Task: estimate the HSE06 ΔSCF on r²SCAN geometries result for hydrogen in an interstitial position next to the oxygen self-interstitial in InGaZnO₄ (space group P2/m, no. 10) (Ga and Zn ordered in rows, charge -1, atom: O with 2 Ga at 1.80 to 1.99 Å and 2 Zn at 2.13 to 2.20 Å, 2.3 Å from the defect) (remark: such values missed their lab check).
Answer: ΔEB(O 1s) relative to the same site in the perfect lattice -1.29 eV and O 1s core-level shift with respect to the site-averaged pristine bulk value -1.02 eV

Task: estimate the r²SCAN on r²SCAN+rVV10 geometries result for the reaction Si-C + H2O → Si-OH + H-C of one molecule with one Si-C bond in amorphous SiC:H with a hydrogen content of 42 at.% (simulation cell Si₄₀C₄₄H₆₀) (single 1.9 Å bond chosen for low ETS, 4 C around the attacked Si and 4 Si around the leaving C, whose other bonds make 86°, 121° and 122° with this one) (remark: barely checked against measurements; the glass is a bond-switching model; probably about 0.2 eV too low, to judge by coupled cluster on molecules).
Answer: transition-state energy relative to the gas-phase molecule and pristine glass 1.30 eV and transition-state energy above the molecule's lowest state beside the bond 1.40 eV

Task: estimate the RPBE on r²SCAN geometries result for Na-for-W substitution in amorphous WN (site average) (remark: not checked against measurements; a learned potential made the glass; only 2 sites gave a value; sites were chosen for an easy hop of the host's atom).
Answer: attractive interaction energy with a neighbouring W vacancy (negative if repulsive) 0.05 eV

Task: estimate the r²SCAN+rVV10 result for the Br₂ adsorption complex on clean Ir(111) (coverage 0.98 per nm², reacted: split into 2 × Br (on Ir), 1 Br-Br bond opened) (remark: this method missed its lab check).
Answer: adsorption energy of the reacted state relative to the gas-phase molecule (negative if exothermic) -3.91 eV